Calculated properties

compound	system	functional	remark	isotropic ¹⁷O hyperfine coupling [MHz]	principal ¹⁷O hyperfine value (smallest in size) [MHz]	principal ¹⁷O hyperfine value (middle in size) [MHz]	principal ¹⁷O hyperfine value (largest in size) [MHz]
amorphous In-Ga oxide (In:Ga = 1:2)	O atom (neighbours Ga at 1.96 Å (which has 4 O), Ga at 2.01 Å (5 O), In at 2.14 Å (6 O), In at 2.48 Å (6 O); 2.43 Å from the defect) at an O vacancy (charge +1; the missing O was bonded to 3 Ga; nearest metals Ga at 1.6 Å, Ga at 1.9 Å, Ga at 2.2 Å, In at 3.2 Å and Ga at 3.7 Å)	r2SCAN	not checked against measurements; a learned potential made the glass; this form is never the stable one in HSE06	-58.7	-51.1	-51.3	-73.7
amorphous InGaZnO4 of low density (4.75 g/cm³)	O atom (neighbours In at 2.06 Å (which has 3 O), Ga at 2.12 Å (5 O), In at 2.15 Å (6 O), In at 2.34 Å (5 O); 3.04 Å from the defect) at an O vacancy (charge +1; the missing O was bonded to 1 In, 1 Ga and 1 Zn; nearest metals In at 1.8 Å, Zn at 2.0 Å, Ga at 2.8 Å, In at 3.6 Å and Zn at 4.0 Å)	LAK on r2SCAN geometries	not checked against measurements; a learned potential made the glass; this form is never the stable one in HSE06	-34.9	-22.1	-22.5	-60.2
In-Ga-Zn oxide (amorphous, 1:3:2 metal atomic ratio)	O atom (neighbours Ga at 1.81 Å (which has 4 O), Ga at 1.81 Å (3 O), Zn at 1.97 Å (4 O); 3.06 Å from the defect) at an O vacancy holding one H (charge 0; as H on metal; the missing O was bonded to 2 Ga and 1 Zn; nearest metals Ga at 1.8 Å, Ga at 1.9 Å, Zn at 2.6 Å, Ga at 3.5 Å and Zn at 3.6 Å)	LAK on r2SCAN geometries	not checked against measurements; a learned potential made the glass; this form is never the stable one in HSE06	-72.8	-60.5	-60.8	-97.1
amorphous In-Ga oxide (In:Ga = 1:5)	O atom (neighbours Ga at 1.82 Å (which has 4 O), Ga at 1.87 Å (4 O), Ga at 1.91 Å (3 O); 2.91 Å from the defect) at an O vacancy (charge +1; the missing O was bonded to 4 Ga; nearest metals Ga at 1.9 Å, Ga at 2.1 Å, Ga at 2.4 Å, Ga at 2.4 Å and Ga at 3.2 Å)	LAK on r2SCAN geometries	not checked against measurements; a learned potential made the glass; this form is never the stable one in HSE06	-82.0	-73.0	-73.0	-100
amorphous Ga-Zn oxide (Ga:Zn = 1:2)	O atom (neighbours Ga at 1.83 Å (which has 4 O), Zn at 1.93 Å (4 O), Zn at 2.00 Å (4 O); 2.56 Å from the defect) at interstitial H (charge 0; as H on metal; nearest metals Zn at 1.9 Å, Zn at 1.9 Å, Zn at 2.8 Å, Ga at 2.9 Å and Ga at 3.4 Å)	LAK on r2SCAN geometries	a learned potential made the glass; the structure isn't a minimum in HSE06; this form is never the stable one in HSE06	-12.3	-4.1	-4.2	-28.5
amorphous In-Ga-Zn oxide (In:Ga:Zn = 2:1:3)	O atom (neighbours Zn at 1.99 Å (which has 4 O), In at 2.18 Å (5 O), In at 2.20 Å (4 O), In at 2.21 Å (6 O); 3.35 Å from the defect) at an O vacancy holding one H (charge 0; as H on metal; the missing O was bonded to 2 In and 2 Zn; nearest metals Zn at 1.9 Å, In at 2.0 Å, Zn at 2.0 Å, In at 2.5 Å and In at 3.5 Å)	HSE06 on r2SCAN geometries	not checked against measurements; a learned potential made the glass; it may ionize in a larger cell; this form is never the stable one in HSE06	-142	-130	-130	-166
amorphous Ga-Zn oxide (Ga:Zn = 1:1)	O atom (neighbours Ga at 1.86 Å (which has 4 O), Ga at 1.91 Å (4 O), Zn at 1.97 Å (3 O); 2.43 Å from the defect) at an O vacancy (charge +1; the missing O was bonded to 1 Ga and 3 Zn; nearest metals Zn at 1.9 Å, Zn at 1.9 Å, Ga at 2.0 Å, Zn at 2.1 Å and Zn at 3.7 Å)	r2SCAN	not checked against measurements; a learned potential made the glass; this form is never the stable one in HSE06	-84.0	-75.0	-75.0	-102
In-Ga-Zn oxide (amorphous, 2:3:1 metal atomic ratio)	O atom (neighbours Ga at 1.83 Å (which has 3 O), In at 2.22 Å (5 O), In at 2.26 Å (6 O); 3.17 Å from the defect) at an O vacancy (charge +1; the missing O was bonded to 2 Ga and 1 Zn; nearest metals Ga at 1.8 Å, Ga at 1.8 Å, Zn at 2.7 Å, Ga at 3.5 Å and Zn at 3.5 Å)	r2SCAN	not checked against measurements; a learned potential made the glass; this form is never the stable one in HSE06	-30.2	-4.8	-5.5	-80.2
In-Ga-Zn oxide (amorphous, 1:1:4 metal atomic ratio)	O atom (neighbours Zn at 1.91 Å (which has 3 O), Zn at 1.97 Å (4 O), Zn at 2.01 Å (4 O), Zn at 2.03 Å (3 O); 2.7 Å from the defect) at an O vacancy (charge +1; the missing O was bonded to 4 Zn; nearest metals Zn at 1.9 Å, Zn at 2.1 Å, Zn at 2.3 Å, Zn at 3.1 Å and In at 3.5 Å)	r2SCAN	not checked against measurements; a learned potential made the glass; this form is never the stable one in HSE06	-92.0	-75.0	-75.0	-125
In-Ga-Zn oxide (amorphous, 4:1:1 metal atomic ratio)	O atom (neighbours Ga at 1.84 Å (which has 3 O), Zn at 2.00 Å (4 O), Zn at 2.03 Å (4 O), Zn at 2.20 Å (4 O); 2.6 Å from the defect) at an O vacancy (charge +1; the missing O was bonded to 1 In, 1 Ga and 2 Zn; nearest metals Ga at 1.7 Å, Zn at 2.3 Å, In at 2.4 Å, Zn at 2.5 Å and Zn at 3.3 Å)	r2SCAN	not checked against measurements; a learned potential made the glass; it may ionize in a larger cell; this form is never the stable one in HSE06	-50.0	-40.6	-40.7	-68.6
In-Ga-Zn oxide (amorphous, 5:1:6 metal atomic ratio)	O atom (neighbours Ga at 1.80 Å (which has 3 O), Zn at 2.08 Å (5 O), Zn at 2.13 Å (4 O); 2.07 Å from the defect) at an O vacancy (charge +1; the missing O was bonded to 1 In, 1 Ga and 2 Zn; nearest metals Ga at 1.6 Å, In at 2.1 Å, Zn at 2.2 Å, Zn at 2.9 Å and Zn at 2.9 Å)	HSE06 on r2SCAN geometries	not checked against measurements; a learned potential made the glass; it may ionize in a larger cell; this form is never the stable one in HSE06	-42.4	-25.6	-26.2	-75.5
In-Ga-Zn oxide (amorphous, 1:2:1 metal atomic ratio)	O atom (neighbours Ga at 1.80 Å (which has 3 O), Ga at 1.80 Å (4 O); 2.93 Å from the defect) at an O vacancy (charge +1; the missing O was bonded to 3 Ga; nearest metals Ga at 1.8 Å, Ga at 1.8 Å, Ga at 2.4 Å, Ga at 3.3 Å and Zn at 3.4 Å)	r2SCAN	not checked against measurements; a learned potential made the glass; this form is never the stable one in HSE06	-49.0	-28.5	-29.4	-89.2
In-Ga-Zn oxide (amorphous, 3:1:1 metal atomic ratio)	O atom (neighbours Zn at 2.03 Å (which has 4 O), Ga at 2.14 Å (4 O), In at 2.20 Å (4 O), In at 2.26 Å (6 O); 2.7 Å from the defect) at an O vacancy (charge +1; the missing O was bonded to 2 In and 1 Ga; nearest metals Ga at 1.8 Å, In at 2.0 Å, In at 2.9 Å, In at 3.3 Å and Zn at 3.3 Å)	HSE06 on r2SCAN geometries	not checked against measurements; a learned potential made the glass; this form is never the stable one in HSE06	-173	-150	-152	-216
In-Ga-Zn oxide (amorphous, 1:3:6 metal atomic ratio)	O atom (neighbours Ga at 1.82 Å (which has 4 O), Zn at 2.00 Å (5 O), In at 2.19 Å (5 O); 2.64 Å from the defect) at an O vacancy (charge +1; the missing O was bonded to 1 Ga and 2 Zn; nearest metals Zn at 1.7 Å, Ga at 1.7 Å, Zn at 2.3 Å, Zn at 2.6 Å and Ga at 3.3 Å)	r2SCAN	not checked against measurements; a learned potential made the glass; this form is never the stable one in HSE06	-29.9	-20.2	-20.3	-49.3
In-Ga-Zn oxide (amorphous, 5:1:3 metal atomic ratio)	O atom (neighbours Zn at 2.05 Å (which has 5 O), Zn at 2.21 Å (4 O), In at 2.23 Å (6 O), In at 2.37 Å (6 O); 2.5 Å from the defect) at interstitial H (charge 0; as H on metal; nearest metals Zn at 1.7 Å, In at 2.2 Å, Zn at 2.6 Å, Ga at 3.0 Å and Ga at 3.2 Å)	r2SCAN	a learned potential made the glass; the structure isn't a minimum in HSE06; this form is never the stable one in HSE06	-35.9	-11.3	-11.8	-84.5
amorphous Ga-Zn-O with Ga:Zn = 5:1	O atom (neighbours Ga at 1.87 Å (which has 4 O), Ga at 1.88 Å (4 O), Zn at 2.01 Å (5 O); H at 2.16 Å; 2.16 Å from the defect) at interstitial H (charge 0; as H on metal; nearest metals Zn at 1.9 Å, Ga at 1.9 Å, Ga at 2.2 Å, Ga at 2.9 Å and Zn at 2.9 Å)	HSE06 on r2SCAN geometries	a learned potential made the glass; this form is never the stable one in HSE06	-21.1	-4.8	-5.1	-53.3
In-Ga-Zn oxide (amorphous, 1:1:2 metal atomic ratio)	O atom (neighbours Ga at 1.82 Å (which has 4 O), Ga at 1.86 Å (3 O), Zn at 1.97 Å (4 O); 3.42 Å from the defect) at an O vacancy holding one H (charge 0; as H on metal; the missing O was bonded to 2 Ga and 1 Zn; nearest metals Ga at 1.9 Å, Zn at 2.5 Å, Ga at 2.7 Å, Zn at 3.1 Å and Zn at 3.2 Å)	HSE06 on r2SCAN geometries	not checked against measurements; a learned potential made the glass; this form is never the stable one in HSE06	-71.0	-58.1	-58.8	-96.0
amorphous Ga-Zn-O with Ga:Zn = 2:1	O atom (neighbours Ga at 1.88 Å (which has 4 O), Ga at 1.91 Å (3 O), Ga at 1.94 Å (5 O); 2.55 Å from the defect) at an O vacancy (charge +1; the missing O was bonded to 2 Ga and 1 Zn; nearest metals Ga at 1.5 Å, Zn at 2.3 Å, Ga at 2.4 Å, Ga at 3.0 Å and Ga at 3.1 Å)	r2SCAN	not checked against measurements; a learned potential made the glass; this form is never the stable one in HSE06	-89.0	-76.0	-76.0	-114
amorphous In-Ga-Zn oxide (In:Ga:Zn = 3:2:1)	O atom (neighbours Ga at 1.83 Å (which has 2 O), Ga at 1.87 Å (4 O), Ga at 1.90 Å (5 O); 2.84 Å from the defect) at an O vacancy holding one H (charge 0; as H on metal; the missing O was bonded to 2 In and 1 Ga; nearest metals Ga at 1.9 Å, In at 2.0 Å, In at 2.3 Å, Ga at 3.3 Å and Zn at 3.4 Å)	LAK on r2SCAN geometries	not checked against measurements; a learned potential made the glass; it may ionize in a larger cell; this form is never the stable one in HSE06	-63.5	-50.3	-50.7	-89.5
amorphous In-Ga oxide (In:Ga = 1:1)	O atom (neighbours Ga at 1.85 Å (which has 4 O), Ga at 1.86 Å (3 O), In at 2.16 Å (5 O); 2.89 Å from the defect) at an O vacancy (charge +1; the missing O was bonded to 3 Ga; nearest metals Ga at 2.0 Å, Ga at 2.0 Å, Ga at 2.4 Å, In at 3.4 Å and Ga at 3.7 Å)	LAK on r2SCAN geometries	not checked against measurements; a learned potential made the glass; it may ionize in a larger cell; this form is never the stable one in HSE06	-95.0	-87.0	-87.0	-111
amorphous In-Zn-O with In:Zn = 5:1	O atom (neighbours Zn at 1.88 Å (which has 4 O), Zn at 1.97 Å (4 O), In at 2.06 Å (4 O); H at 2.29 Å; 2.29 Å from the defect) with the most spin in its sphere at interstitial H (charge 0; as H on metal; nearest metals Zn at 1.7 Å, In at 2.1 Å, In at 3.0 Å, In at 3.1 Å and In at 3.2 Å)	r2SCAN	a learned potential made the glass; the structure isn't a minimum in HSE06; this form is never the stable one in HSE06	-46.0	5.0	5.0	-149
amorphous Ga-Zn oxide (Ga:Zn = 1:5)	O atom (neighbours Ga at 1.82 Å (which has 4 O), Ga at 1.89 Å (3 O), Zn at 2.22 Å (4 O), Zn at 2.35 Å (4 O); 3.77 Å from the defect) at an O vacancy holding one H (charge 0; as H on metal; the missing O was bonded to 2 Ga and 1 Zn; nearest metals Ga at 1.9 Å, Ga at 2.0 Å, Ga at 2.5 Å, Zn at 2.5 Å and Zn at 3.1 Å)	r2SCAN	not checked against measurements; a learned potential made the glass; this form is never the stable one in HSE06	-20.7	-8.1	-8.2	-45.8
In-Ga-Zn oxide (amorphous, 2:1:1 metal atomic ratio)	O atom (neighbours Ga at 1.88 Å (which has 5 O), Zn at 2.06 Å (4 O), Zn at 2.07 Å (4 O), In at 2.21 Å (6 O); H at 2.21 Å; 2.21 Å from the defect) at interstitial H (charge 0; as H on metal; nearest metals Zn at 1.8 Å, Zn at 1.9 Å, In at 2.0 Å, Zn at 2.4 Å and Ga at 3.2 Å)	HSE06 on r2SCAN geometries	a learned potential made the glass; this form is never the stable one in HSE06	-47.7	-28.1	-28.3	-86.7
amorphous Ga2O3	O atom (neighbours Ga at 1.80 Å (which has 4 O), Ga at 1.89 Å (4 O), Ga at 2.22 Å (4 O); 2.21 Å from the defect) at an O vacancy (charge +1; the missing O was bonded to 3 Ga; nearest metals Ga at 1.5 Å, Ga at 1.8 Å, Ga at 2.3 Å, Ga at 3.2 Å and Ga at 3.3 Å)	LAK on r2SCAN geometries	not checked against measurements; a learned potential made the glass; this form is never the stable one in HSE06	-58.1	-46.5	-47.1	-80.6
In-Ga-Zn oxide (amorphous, 4:2:3 metal atomic ratio)	O atom (neighbours Zn at 1.91 Å (which has 4 O), Zn at 1.97 Å (4 O), In at 2.15 Å (5 O), In at 2.36 Å (6 O); 2.5 Å from the defect) at an O vacancy holding one H (charge 0; as H on metal; the missing O was bonded to 1 In, 1 Ga and 2 Zn; nearest metals In at 1.7 Å, In at 2.2 Å, In at 2.3 Å, Zn at 2.9 Å and Ga at 3.4 Å)	HSE06 on r2SCAN geometries	not checked against measurements; a learned potential made the glass; this form is never the stable one in HSE06	-23.7	-16.0	-16.1	-39.1
amorphous In-Zn-O with In:Zn = 1:2	O atom (neighbours Zn at 1.94 Å (which has 5 O), In at 2.06 Å (5 O), In at 2.17 Å (4 O), Zn at 2.29 Å (5 O); 3.17 Å from the defect) at an O vacancy (charge +1; the missing O was bonded to 2 In and 2 Zn; nearest metals In at 1.7 Å, Zn at 2.2 Å, Zn at 2.5 Å, In at 2.6 Å and Zn at 2.9 Å)	r2SCAN	not checked against measurements; a learned potential made the glass; it may ionize in a larger cell; this form is never the stable one in HSE06	-42.3	-26.8	-27.1	-73.2